First-principles data

Task: estimate the DFT-r2SCAN result for AuAg₂In (space group #156).
Answer: density of states within about 0.2 eV of the Fermi energy 0.208 states/eV per atom

Task: estimate the DFT-PBEsol result for NbRe₂ (space group #164).
Answer: density of states within about 0.2 eV of the Fermi energy 0.808 states/eV per atom, Hill-averaged shear modulus GH 132.4 GPa, isotropic Young's modulus in the Voigt–Reuss–Hill (VRH) scheme 348.4 GPa, C11 488.1 GPa, C12 225.8 GPa and C13 231.8 GPa